[r²SCAN+D3(BJ)] Ca3Al2GaSi2NbO14 in C2 (remark: doubtful: it includes the strain energy of another functional's geometry): ΔE_mix vs. P321 Ca3Al3Si2NbO14 and P321 Ca3Ga3Si2NbO14 = 0.400 meV atom⁻¹